First-principles data

Within DFT-r2SCAN, Ca4GeO6 in R-3c, #167 is found to have a κph,a (300 K, r2SCAN BTE) of 4.65 W/mK, a κL along b at room temperature (r2SCAN, phonon BTE) of 4.65 W/mK, a c-axis lattice thermal conductivity at room temperature from the Boltzmann transport equation with r2SCAN of 6.86 W/mK, a mean free path above which phonons carry half of the heat at room temperature (Boltzmann transport, r²SCAN) of 20.3 nm, an isotropic average of the lattice thermal conductivity tensor at room temperature without isotopic disorder (phonon Boltzmann equation, r2SCAN meta-GGA) of 5.43 W/mK and a relative weight of four-phonon processes in the scattering of heat-conducting phonons at room temperature (r2SCAN Boltzmann transport) of 6.5 %. the Co2Fe3 (01-15) surface in R-3m, #166 was studied in DFT-r2SCAN, where its E_surf equals 2.6 J m⁻². Within DFT-r2SCAN, KNi4P2 in Cmmm, #65 is found to have a crystallographic density Dx of 5.06 g cm⁻³, a signed distance to the hull of all other phases (positive above) of 96 meV per atom, an atomisation energy per atom of 4.15 eV per atom and a total density of states (TDOS) at EF of 0.77 per eV per atom. AgIn3P2Te2 in P-4m2, #115 was studied in evGW0, where its calculated bandgap energy equals 0.8 eV.